Simulation summary

| formula | space group | case | theory | remark | result |
|---|---|---|---|---|---|
| baddeleyite (zirconia) | - | Ga-Al pair (Ga<sub>Zr</sub>–Al<sub>Zr</sub>), charge -1, spin 1/2, about C1 symmetry, nucleus: Zr with 7 O at 2.05 to 2.35 Å, 4.89 Å from the atom with the most spin | r2SCAN on HSE06 geometries | this charge is never the stable one | ⁹¹Zr quadrupole coupling constant C<sub>Q</sub> -39.1 MHz; net unpaired spin inside the atomic Voronoi polyhedron 0.001 electrons |
| HfZrO4 | Pc | W on Hf's site next to Y on Hf's site, polar orthorhombic phase, Hf and Zr in alternate (001) planes, charge 0, spin 1/2, about C1 symmetry, nucleus: Zr with 7 O at 2.02 to 2.27 Å, 3.41 Å from the atom with the most spin | DD-PBE0 on HSE06 geometries | not checked against measurements; the sign means little, as η is near 1 | ⁹¹Zr quadrupole coupling constant C<sub>Q</sub> 23.3 MHz |